Computed values

ZnCdCs₄Ge₂ [C2/m, no. 12] by HSE06 -> theoretical lowest direct bandgap 0.824 eV
Pt₉GdMg₂ [R3̄m, no. 166], on the lattice of Mg2GdNi9 by MS-B86bl -> near-Fermi-level density of states (DOS, window half-width ≈ 0.4 eV) 0.493 states/eV per atom, spin polarization P close to the Fermi level 0.31 %, maximum local spin moment 6.819 Bohr magnetons